Simulation summary

Q: What does MS-B86bl give for Nb3SeS (Cmcm) (remark: doubtful: it includes the strain energy of another functional's geometry)?
A: The excess enthalpy over a mechanical mixture of I4/mmm Nb3Se2 and I4/mmm Nb3S2 is -6.350 meV/atom.